At the r2SCAN level, a complex of a Ca substitutional on Hf and a S substitutional on O (CaHf–SO) in monoclinic hafnium dioxide [P2₁/c] (most stable geometry for each charge state) (remark: its two charges lie on unlike sites or axes; not checked against measurements) shows a transition level above valence band (+2/0) of 1.14 eV, a pressure coefficient of the transition level's height above the valence band (+2/0) of 7 meV/GPa and a pressure coefficient of the transition level's depth below the conduction band (+2/0) of -1 meV/GPa.
According to G₀W₀@r2SCAN + r2SCAN relaxation energies, a Se substitutional on O (SeO) in ordered Hf₀.₅Zr₀.₅O₂ [P2₁] (ordered alloy structure, 2a position with a local environment of 2 Zr, 1 Hf and 1 O, site–neighbour distances averaging 2.21 Å) (remark: the host's gap may be too narrow; not converged with the cell's size; not checked against measurements) has a transition level above valence band (+2/0) of 2.10 eV.